Calculated properties

GGA-PBE run on Li2Ni3Si (space group P-3m1) finished: density = 5.63 g/cm³, energy above competing phases = 26 meV/atom, cohesive energy = 4.00 eV/atom, states at Fermi level = 0.70 per eV per atom
r²SCAN run on orthorhombic Ba2(CN2)F2 (space group #42) finished: net moment = 0.00 μB per atom
GGA-PBEsol run on rhombohedral KMg2Zn2P3 (space group #166) finished: mean electron mass = 0.43 electron masses
r2SCAN+rVV10 run on MgTeCl6 (space group P-31m) finished: computed Kane energy of the transition across the least direct gap = 2.63 eV
DFT-LDA run on MgCuIn (space group Pnma) finished: density = 6.37 g/cm³, states at Fermi level = 0.22 per eV per atom
HSE run on monoclinic CsAsOF4 (space group #14) finished: computed least direct gap = 6.46 eV
HSE run on rhombohedral MgHfN2 (space group #166) finished: net moment = 0.00 μB per atom
r2SCAN+U run on 3R-silver ferrite finished: largest atomic moment = 4.00 μB, magnetisation = 0.00 T